{"compound": "Mg2PbZnSe4", "space_group": "Pm, #6", "method": "HSE", "mass density [g/cm^3]": 4.814, "mean nearest-neighbour distance [Å]": 2.555, "unit cell dimension a [Å]": 7.073, "lattice parameter b [Å]": 4.225, "c lattice constant [Å]": 8.077, "conventional-cell β [deg]": 114.4}
{"compound": "Ti3Si4C7", "space_group": "R3m, #160", "method": "BEEF-vdW", "volume per atom [Å³ per atom]": 11.6}
{"compound": "Ca6W2N6O", "space_group": "R-3, #148", "system": "external pressure of 6 GPa", "method": "AM05", "harmonic mean of the directional hole effective masses [mₑ]": 0.808}
{"compound": "LuSe5", "space_group": "Cmcm", "system": "at 4.5 GPa", "method": "TASK", "mean density of states in a window of roughly ±0.4 eV centred on E_F [states/eV per atom]": 0.375}
{"compound": "Mn2Ru5RhGa4", "space_group": "Cm, #8", "system": "ε_biax = +2% in the (010) plane", "method": "GGA-PBEsol", "remark": "not the ground state", "volume per atom [Å³ per atom]": 13.4}
{"compound": "Ti2Ni4ZnAl", "space_group": "P-3m1, #164", "method": "r²SCAN", "heat of formation [eV/atom]": -0.45}
{"compound": "Sr2C3", "space_group": "Pnnm, #58", "method": "r²SCAN", "theoretical electronic band gap [eV]": 1.65}
{"compound": "SrPt2Zn3", "space_group": "C2/m, #12", "method": "vdW-DF-C09", "remark": "doubtful: it includes the strain energy of another functional's geometry", "energy relative to the P6/mmm phase [meV/atom]": 76.29}
{"compound": "Mn2CoN", "space_group": "P-6m2, #187", "system": "in the unit cell of Mn2IrN", "method": "r²SCAN", "mean nearest-neighbour distance [Å]": 2.138, "average distance from the Co site to its 12 nearest neighbors [Å]": 2.581}
{"compound": "UPd4Al", "space_group": "F-43m", "method": "MACE-MPA-0 (machine-learned potential)", "volume per atom [Å³ per atom]": 17.7}
{"compound": "MnCo3Pd", "space_group": "Imm2, #44", "system": "ε_biax = -3.6% in the (010) plane, all other strains zero", "method": "HSE", "theoretical electronic band gap [eV]": 0.00}
{"compound": "K5AuBi2", "space_group": "R-3m, #166", "method": "revM11", "theoretical electronic band gap [eV]": 4.38}
{"compound": "MnNi6Ga", "space_group": "P4/mmm, #123", "system": "under uniaxial strain of -1.6% in the [001] direction", "method": "GGA-PBEsol", "mean transverse normal strain [%]": 0.637}
{"compound": "LiC2S2", "space_group": "C2/m, #12", "method": "BLYP+D3", "electron effective mass m* [mₑ]": 0.52}
{"compound": "spinel CuCr2Se4", "method": "GGA-PBEsol", "unit cell dimension a [Å]": 10.22, "mass density [g/cm^3]": 6.010, "mean nearest-neighbour distance [Å]": 2.383, "min. Cr–1NN distance [Å]": 2.483, "distance from Cr to its farthest first-shell neighbor [Å]": 2.483, "observed": "a = 10.356 Å (spinel), density 5.818 g/cm³ (spinel, ceramic, X-ray density)"}
{"compound": "ZrRhGa", "space_group": "P63/mmc, #194", "method": "vdW-DF-cx", "volume per atom [Å³ per atom]": 16.1}